Within DFT-r2SCAN, migration of the manganese interstitial in trigonal Nb2N (space group P-31m) is found to have a net Bader charge of the Mn atom in the transition state of -0.72 e, a local magnetic moment on Mn in the transition state of 0 μ_B, a relaxation volume ΔV_rel at the transition state of 12.3 Å³ and a minimum Mn-Nb distance at the transition state of 2.04 Å. Mn migration by the interstitial mechanism in W2N (space group I41/amd) was studied in DFT-r2SCAN, where its Q_Bader(Mn), lowest-energy state equals -0.04 e, its magnetic moment of Mn in the lowest-energy state equals 0 μ_B, its relaxation volume in the lowest-energy state equals 16.9 Å³, its shortest Mn-N distance in the lowest-energy state equals 2.07 Å and its shortest Mn-W distance in the lowest-energy state equals 2.19 Å.